Simulation summary

DFT (r2SCAN) gives Sr3Fe2O5Cl2 [I4/mmm] a ΔHf of -2.54 eV/atom. DFT (r2SCAN) predicts that Y2Pt3Zn14 [R-3m] has a ΔHf of -0.49 eV/atom. DFT (r2SCAN) gives Ni2AuIn4Ga [R-3m] a ΔHf of -0.24 eV/atom. DFT (r2SCAN) predicts that NiMnO2(OH)2 [Fdd2] has a ΔHf of -1.47 eV/atom. r²SCAN+rVV10 predicts that TlSbTeSe [R3m] has a ΔHf of -0.31 eV/atom. DFT (r2SCAN) gives MoN2 [Fd-3m] a ΔHf of -0.12 eV/atom. r²SCAN+U predicts that Ac2CoInO6 [Fm-3m] (NM calculation) has a ΔHf of -2.66 eV/atom. DFT-PBE gives TiRuP [P-62m] a ΔHf of -1.03 eV/atom. DFT (r2SCAN) gives BaCdTl [P63/mmc] a ΔHf of -0.43 eV/atom. r²SCAN+rVV10 gives Rb2ZrI6 [P4/mnc] a ΔHf of -1.40 eV/atom. HSEsol gives AgSn2SbSe4 [C2/m] a ΔHf of -0.31 eV/atom. r²SCAN+rVV10 predicts that KCoTeCl [P4/nmm] has a ΔHf of -1.03 eV/atom. DFT (r2SCAN) gives Na3TlInGa [Imm2] a ΔHf of -0.16 eV/atom. r²SCAN+rVV10 predicts that KNa3Sr2SnAs4 [P63cm] has a ΔHf of -0.83 eV/atom. DFT (r2SCAN) predicts that CsNbTeO6 [Ima2] has a ΔHf of -2.08 eV/atom. DFT (r2SCAN) gives Rb3Sb7 [P63mc] a ΔHf of -0.35 eV/atom. DFT (r2SCAN) gives UAlSi [P63/mmc] a ΔHf of -0.35 eV/atom. r²SCAN+rVV10 predicts that Cs2NbOF5 [I4mm] has a ΔHf of -3.29 eV/atom. r²SCAN+rVV10 predicts that FeRhSb5Se [P1] has a ΔHf of -0.23 eV/atom. DFT (r2SCAN) predicts that AcPt2Sn2 [P21/m] has a ΔHf of -0.99 eV/atom. DFT (r2SCAN) predicts that CsPtBi [P213] has a ΔHf of -0.39 eV/atom. r²SCAN+D4 predicts that LiOH [Ama2] has a ΔHf of -1.67 eV/atom. Measurements on LiOH (SnO type, P4/nmm) find a formation enthalpy of -487.6 kJ/mol (298 K). DFT-PBE gives Au2ZnAl [P4/mmm] a ΔHf of -0.17 eV/atom. r²SCAN+rVV10 gives Na2SrTa2O7 [I4/mmm] a ΔHf of -2.99 eV/atom. r²SCAN+rVV10 predicts that K3Cd2Bi3 [Cmcm] has a ΔHf of -0.42 eV/atom. DFT-PBE gives Fe7B3 [P63mc] a ΔHf of -0.24 eV/atom. r²SCAN+D4 predicts that (S4)(BBr4)2 [P-1] has a ΔHf of -0.30 eV/atom. DFT (r2SCAN) gives Fr2SnAs2 [Ibam] a ΔHf of -0.53 eV/atom. DFT (r2SCAN) gives Ra2LuTaO6 [Fm-3m] a ΔHf of -3.42 eV/atom. r²SCAN+U+rVV10 predicts that LiVBr4 [P21/c] has a ΔHf of -1.22 eV/atom. DFT (r2SCAN) predicts that GdU2O5F [Imm2] has a ΔHf of -3.81 eV/atom. DFT (r2SCAN) predicts that Ca6Cu2Sn2Se9 [R-3m] has a ΔHf of -1.54 eV/atom.